Computed values

LAK run on CaRh2GeP (#107), neutral Ca vacancy, 25-atom simulation cell finished: DOS within ~0.4 eV of EF = 0.414 states/eV per atom
HSE run on Pt7Ag4 (#12), (100) face, film thickness 8.9 Å (remark: doubtful: it includes the strain energy of another functional's geometry) finished: surface energy = 1.3 J m⁻²
r²SCAN run on Y4CuSeS2 (#10), P atom occupying a Se lattice site, 1 out of 4 finished: substitutional energy = 0.4 eV
HSE run on RbH4VO2F4 (C2/c), neutral H vacancy (site 1 of 2), 24-atom cell, from the pure elements (remark: doubtful: it includes the strain energy of another functional's geometry) finished: ΔEf = 1.6 eV
GGA-PBEsol run on InGa3P3Sb (P3m1), (11-20) surface, 4.0 Å film finished: surface energy = 0.5 J m⁻²
vdW-DF-C09 run on La3Ir3Ga2 (#11), neutral La vacancy (8-fold site), 32-atom supercell, referenced to the pure elements (remark: doubtful: it includes the strain energy of another functional's geometry) finished: ΔEf = 4.1 eV
r²SCAN run on Si2C (#119), Bi atom occupying a Si lattice site (next to 4 C), 1 out of 20 finished: cell length a = 3.362 Å, unit cell dimension c = 14.51 Å, avg. dopant–NN distance (4 neighbors) = 2.367 Å, relative change in volume per atom = 4.843 %
vdW-DF3-opt2 run on Mo2Ru3Si3Ge2 (#10) finished: DOS within ~0.4 eV of EF = 0.629 states/eV per atom
GGA-PBEsol run on HfTa2MoC4 (#12) finished: K0 = 319 GPa
HSEsol run on BaO2F (R3m), neutral O vacancy (5-fold site), 32-atom cell (remark: doubtful: the cells may be in different spin or electronic states, so their differences needn't come from the stated change) finished: DOS within ~0.4 eV of EF = 0.463 states/eV per atom
HSE run on La2WN4 (#70) finished: formation energy from the elements = -1.2 eV/atom
r²SCAN run on Hf2Fe3Sn (#194), neutral Fe vacancy, 36-atom simulation cell finished: avg. 1NN radial relaxation around the defect (+ outward, − inward) = 0.007 Å, maximum host-atom displacement = 0.169 Å